Simulation summary

Crystal; Symmetry; System; Functional; Fraction of the mode's kinetic energy on the other of the two defect N atoms; Fraction of the mode's kinetic energy on one of the two N atoms of the defect; Squared amplitude of the normalized mass-weighted eigenvector on one N atom at a distance of 1.36 Å from the defect N; Kinetic energy fraction of the mode localized on a Ga neighbor at 1.95 Å from the defect N; Mode kinetic energy fraction on the larger contributor of 2 nearby Ga atoms; Kinetic energy distribution (KED) fraction for one nitrogen atom in the vicinity of the defect
wurtzite gallium mononitride; P63mc, no. 186; N_i-N_i, charge 0, C1 symmetry, local vibrational mode: the 6th highest of 7 found about its light atoms, shared by the defect's N and N, in a phonon gap; r2SCAN; 0.32; 0.20; 0.11; 0.07; 0.06; 0.04